Simulation summary

Mo<sub>4</sub>C<sub>3</sub> (11-20) surface in R3m, 7.5 Å thin film | GGA-PBEsol | work function φ 4.36 eV
SnPt2Se6, Pb substituting for Sn in a sheet, 1 in 4 | HSE12s | calculated widest DOS gap near the Fermi level E<sub>F</sub> 1.684 eV | calculated E<sub>LUMO</sub> − E<sub>HOMO</sub> 1.684 eV
Mg6TeSe5 in C2/m | LAK | mean atomic volume 21.8 A^3/atom
Cs<sub>2</sub>GeF<sub>2</sub>Cl<sub>4</sub> in I4/mmm | r2SCAN meta-GGA | calculated E<sub>g</sub> 3.55 eV